DFT results

| formula | case | theory | remark | result |
|---|---|---|---|---|
| amorphous InGaZnO_x (In/Ga/Zn molar ratio 10/1/1) | O atom (bonded to 4 In; 3.93 Å from the defect) at an O vacancy (charge 0; the missing O was bonded to 4 In; nearest metals In at 2.0 Å, In at 2.0 Å, In at 2.5 Å, In at 3.0 Å and Zn at 3.4 Å) | LAK on r2SCAN geometries | such values missed their lab check; a learned potential made the glass; it may ionize in a larger cell | quadrupole coupling C_Q of ¹⁷O -1.95 MHz |
| amorphous InGaZnO$_4$ (a-InGaZnO$_4$) | Zn atom (bonded to 4 O; 3.11 Å from the defect) at an O vacancy holding one H (charge +1; as H on metal; the missing O was bonded to 1 In and 2 Ga; nearest metals Ga at 1.9 Å, Ga at 2.1 Å, In at 2.3 Å, Zn at 2.8 Å and Zn at 3.1 Å) | HSE06 on r2SCAN geometries | such values missed their lab check; a learned potential made the glass; includes a lasting rearrangement of the glass | quadrupole coupling C_Q of ⁶⁷Zn -27.0 MHz |
| amorphous Ga$_2$O$_3$ (a-Ga$_2$O$_3$) | Ga atom (bonded to 4 O; to 5 O without the defect; 3.21 Å from the defect) at an O vacancy (charge 0; the missing O was bonded to 3 Ga; nearest metals Ga at 1.7 Å, Ga at 1.9 Å, Ga at 3.1 Å, Ga at 3.2 Å and Ga at 3.7 Å) | LAK on r2SCAN geometries | such values missed their lab check; a learned potential made the glass; includes a lasting rearrangement of the glass | quadrupole coupling C_Q of ⁷¹Ga -15.8 MHz |
| gaseous SiHF2 | name: difluorosilyl radical | binary-encounter-Bethe (BEB) theory on Hartree-Fock orbitals with an ωB97M-V threshold | not checked against measurements | total electron-impact ionization cross section at 70 eV 4.62 Å²; total electron-impact ionization cross section at 100 eV 4.77 Å²; total electron-impact ionization cross section at 200 eV 4.16 Å²; total electron-impact ionization cross section at 500 eV 2.65 Å²; total electron-impact ionization cross section at 1000 eV 1.66 Å² |
| HfCp(NMe2)3 adsorbed on diamond(100)-(2×1), with one H on each dimer atom | molecular adsorption, coverage 0.99 nm⁻² | r2SCAN+rVV10 | - | deformation energy of the surface 0.00 eV; deformation energy of the adsorbate 0.08 eV; interaction energy of the deformed adsorbate and surface -0.79 eV; nonlocal dispersion term of the adsorption energy -0.70 eV |
| bare NiAl(110) | surface Al atom (bonded to 6 Ni and 2 Al, and to 2 F of the adsorbate; 0.5 Å above the adsorbate-free surface's top heavy atom) beside reacted WF6 (split into F5W (on Al and Ni) and F (on Al)), coverage 1.08 per nm² | r2SCAN on r2SCAN+rVV10 geometries | other products may be lower | Bader charge of Al (ground state) 1.98 e; Bader charge of Al (with the core hole, counting its charge) 1.01 e |
| gas-phase reaction Cu(iPr-amd)2 + H2O → Cu(OH)(iPr-amd) + HiPr-amd | iPr-amd: N,N'-diisopropylacetamidinato | transition-state theory on r2SCAN-D4//ωB97M-V | not checked against measurements; the saddle lies below the separated products; the reactants first form a complex; the barrier from the reactants' complex may be much higher | log10 of the rate per molecule in s⁻¹ under 100 Pa of the co-reactant (200 °C) 6.5; log10 of the rate per molecule in s⁻¹ under 100 Pa of the co-reactant (300 °C) 5.9; log10 of the rate per molecule in s⁻¹ under 100 Pa of the co-reactant (400 °C) 5.3 |
| reaction Ru(tmm)(CO)3* + O* → Ru(CO)3* + CH2C(CH2)CH2O* on Ru(0001) | tmm: trimethylenemethane | r2SCAN+rVV10//rev-vdW-DF2 | the same calculation in rev-vdW-DF2 missed its lab check; DFT didn't follow the whole path | activation barrier from the separately adsorbed reactants 1.98 eV |